Task: estimate the r²SCAN + SOC result for orthorhombic FeCrP2 (space group Pmc21).
Answer: magneto-crystalline anisotropy energy density K_MCA 0.18 MJ/m³ and magnetic anisotropy energy (MAE) 0.026 meV per magnetic atom

Q: What does r²SCAN + SOC give for orthorhombic CrZnN2 (space group Pna21)?
A: The magneto-crystalline anisotropy energy density K_MCA is 0.043 MJ/m³, the magnetic anisotropy energy (MAE) is 0.012 meV per magnetic atom, the magnetocrystalline anisotropy field μ₀H_A is 0.21 T, the dimensionless magnetic hardness (κ) is 0.45 and the theoretical maximum energy product is 51 kJ/m³.

Q: What does r²SCAN + SOC give for Ba3Fe2MoO9 (space group P-3m1)?
A: The magneto-crystalline anisotropy energy density K_MCA is 0.055 MJ/m³ and the magnetic anisotropy energy (MAE) is 0.034 meV per magnetic atom.

Q: What does r²SCAN + SOC give for Zr3Fe4Ge2 (space group P-62m)?
A: The magneto-crystalline anisotropy energy density K_MCA is 0.24 MJ/m³ and the magnetic anisotropy energy (MAE) is 0.055 meV per magnetic atom.

Q: What does r²SCAN + SOC give for rhombohedral Fe6ZrGe4 (space group R-3m)?
A: The magneto-crystalline anisotropy energy density K_MCA is -0.35 MJ/m³ and the magnetic anisotropy energy (MAE) is -0.054 meV per magnetic atom.

Task: estimate the r²SCAN + SOC result for LiGdCl4 (space group I41/a).
Answer: magneto-crystalline anisotropy energy density K_MCA 0.091 MJ/m³ and magnetic anisotropy energy (MAE) 0.078 meV per magnetic atom

Task: estimate the r²SCAN + SOC result for orthorhombic Mn3V2Si (space group Cmmm).
Answer: magneto-crystalline anisotropy energy density K_MCA 0.13 MJ/m³, magnetic anisotropy energy (MAE) 0.013 meV per magnetic atom, magnetocrystalline anisotropy field μ₀H_A 0.44 T and dimensionless magnetic hardness (κ) 0.56

Q: What does r²SCAN + SOC give for rhombohedral Cr3MnNa3Se8 (space group R-3m)?
A: The magneto-crystalline anisotropy energy density K_MCA is 0.15 MJ/m³, the magnetic anisotropy energy (MAE) is 0.074 meV per magnetic atom and the magnetocrystalline anisotropy field μ₀H_A is 0.86 T.

Task: estimate the r²SCAN + SOC result for TiNiRhSn (space group I-4m2).
Answer: magneto-crystalline anisotropy energy density K_MCA 0.26 MJ/m³, magnetic anisotropy energy (MAE) 0.098 meV per magnetic atom, magnetocrystalline anisotropy field μ₀H_A 3.3 T, dimensionless magnetic hardness (κ) 2.86 and theoretical maximum energy product 8 kJ/m³

Task: estimate the r²SCAN + SOC result for tetragonal Ga2Fe5Si (space group I4/mmm).
Answer: magneto-crystalline anisotropy energy density K_MCA -1.13 MJ/m³ and magnetic anisotropy energy (MAE) -0.14 meV per magnetic atom

Q: What does r²SCAN + SOC give for tetragonal Pt2RhCo (space group P4/mmm)?
A: The magneto-crystalline anisotropy energy density K_MCA is -0.023 MJ/m³ and the magnetic anisotropy energy (MAE) is -0.0082 meV per magnetic atom.

Q: What does r²SCAN + SOC give for monoclinic NH4GdP4O12 (space group C2/c)?
A: The magneto-crystalline anisotropy energy density K_MCA is 0.069 MJ/m³ and the magnetic anisotropy energy (MAE) is 0.10 meV per magnetic atom.

Q: What does r²SCAN + SOC give for rhombohedral SnFe8Hf3 (space group R3m)?
A: The magneto-crystalline anisotropy energy density K_MCA is -0.18 MJ/m³ and the magnetic anisotropy energy (MAE) is -0.024 meV per magnetic atom.

Task: estimate the r²SCAN + SOC result for YFe4Si (space group Cmmm).
Answer: magneto-crystalline anisotropy energy density K_MCA 0.70 MJ/m³ and magnetic anisotropy energy (MAE) 0.096 meV per magnetic atom

Q: What does r²SCAN + SOC give for tetragonal AlNi9Si2 (space group P4/mmm)?
A: The magneto-crystalline anisotropy energy density K_MCA is 0.0014 MJ/m³ and the magnetic anisotropy energy (MAE) is 0.0002 meV per magnetic atom.

Task: estimate the r²SCAN + SOC result for monoclinic VTiLa2S6 (space group P21/c).
Answer: magneto-crystalline anisotropy energy density K_MCA 0.0069 MJ/m³ and magnetic anisotropy energy (MAE) 0.0091 meV per magnetic atom

Q: What does r²SCAN + SOC give for Ag3Mn3TiS8 (space group R-3m)?
A: The magneto-crystalline anisotropy energy density K_MCA is -0.059 MJ/m³ and the magnetic anisotropy energy (MAE) is -0.034 meV per magnetic atom.

Task: estimate the r²SCAN + SOC result for Sc2CrPd9 (space group P4/mmm).
Answer: magneto-crystalline anisotropy energy density K_MCA 0.18 MJ/m³ and magnetic anisotropy energy (MAE) 0.21 meV per magnetic atom

Q: What does r²SCAN + SOC give for orthorhombic CoFe3 (space group Cmcm)?
A: The magneto-crystalline anisotropy energy density K_MCA is 0.017 MJ/m³ and the magnetic anisotropy energy (MAE) is 0.0012 meV per magnetic atom.

Task: estimate the r²SCAN + SOC result for orthorhombic Pd14NiFe (space group Amm2).
Answer: magneto-crystalline anisotropy energy density K_MCA 0.44 MJ/m³, magnetic anisotropy energy (MAE) 0.32 meV per magnetic atom, magnetocrystalline anisotropy field μ₀H_A 2.4 T, dimensionless magnetic hardness (κ) 1.61 and theoretical maximum energy product 42 kJ/m³

Q: What does r²SCAN + SOC give for MgFe2RuC (space group P4/mmm)?
A: The magneto-crystalline anisotropy energy density K_MCA is 2.97 MJ/m³ and the magnetic anisotropy energy (MAE) is 0.57 meV per magnetic atom.

Task: estimate the r²SCAN + SOC result for orthorhombic VSnTl2F6 (space group Pmmn).
Answer: magneto-crystalline anisotropy energy density K_MCA 0.026 MJ/m³ and magnetic anisotropy energy (MAE) 0.030 meV per magnetic atom

Task: estimate the r²SCAN + SOC result for monoclinic Pd4MnSb (space group C2/m).
Answer: magneto-crystalline anisotropy energy density K_MCA 0.10 MJ/m³, magnetic anisotropy energy (MAE) 0.061 meV per magnetic atom, magnetocrystalline anisotropy field μ₀H_A 0.48 T and dimensionless magnetic hardness (κ) 0.67

Task: estimate the r²SCAN + SOC result for Fe3In2S2 (space group R-3m).
Answer: magneto-crystalline anisotropy energy density K_MCA 0.53 MJ/m³, magnetic anisotropy energy (MAE) 0.13 meV per magnetic atom, magnetocrystalline anisotropy field μ₀H_A 1.9 T, dimensionless magnetic hardness (κ) 1.16 and theoretical maximum energy product 97 kJ/m³